First-principles data

* cristobalite-like GeSe2 (space group I-42d), interstitial B: r²SCAN+rVV10 with HSE06 band edges (remark: a lower state may be missing; a further charge may be stable) lower end of the stable charge-state range -3 e